Ge6Si5C3 [Cm], C-site B (next to 4 Ge), 1/6 substitution by r2SCAN → a-axis lattice constant 25.84 Å, unit-cell edge length b 3.533 Å, lattice constant c 5.229 Å, mean dopant-site bond length (CN = 4) 2.099 Å, change in average atomic volume 0.534 %
Y5Sn3 [P63/mcm], Y-site Lu (15-fold site), 1/20 substitution by r2SCAN → a-axis lattice constant 8.946 Å, lattice constant c 6.588 Å, mean dopant-site bond length (CN = 15) 3.664 Å, change in average atomic volume -0.366 %
Tl2InBiBr6 [R3], Br-site Te (site 2 of 2), 1/18 substitution by r2SCAN → a-axis lattice constant 8.078 Å, lattice constant c 20.50 Å, mean dopant-site bond length (CN = 4) 3.146 Å, change in average atomic volume -2.331 %
V4N2PAs [P-6m2] by r2SCAN → a-axis lattice constant 3.063 Å, lattice constant c 11.10 Å
Na3InCl6 [P-31c] by r2SCAN → a-axis lattice constant 6.890 Å, lattice constant c 12.44 Å
Ba2SrNBi [P2/m] by PBEsol → a-axis lattice constant 5.218 Å, unit-cell edge length b 5.463 Å, lattice constant c 5.461 Å
ordered In0.125Ga0.875Te0.375Se0.625 [P3m1], Ga-site Cd (site 3 of 7), 1/21 substitution by r²SCAN+D3(BJ) → a-axis lattice constant 3.924 Å, lattice constant c 32.88 Å, mean dopant-site bond length (CN = 4) 2.701 Å, change in average atomic volume 0.060 %
Ta2NbWC3 [R3m], Nb-site Cr, 1/4 substitution by r2SCAN → a-axis lattice constant 3.092 Å, lattice constant c 30.19 Å, mean dopant-site bond length (CN = 6) 2.174 Å, change in average atomic volume -1.087 %
AgAlTe2 [I-42d] by HSE06 → a-axis lattice constant 6.385 Å, lattice constant c 12.10 Å; vs measured: a = 6.309, c = 11.85 Å (chalcopyrite, 298 K)
CuHg2AlSe4 [I-4], Hg-site In (site 1 of 2), 1/8 substitution by r2SCAN → a-axis lattice constant 5.958 Å, lattice constant c 11.49 Å, mean dopant-site bond length (CN = 4) 2.653 Å, change in average atomic volume 1.040 %
AuCu2In [I-4m2] by r2SCAN → a-axis lattice constant 3.892 Å, lattice constant c 8.119 Å
indium orthovanadate-V, In-site Ti, 1/4 substitution by HSE06 → a-axis lattice constant 4.643 Å, unit-cell edge length b 5.656 Å, lattice constant c 4.901 Å, mean dopant-site bond length (CN = 6) 2.016 Å, change in average atomic volume -1.661 %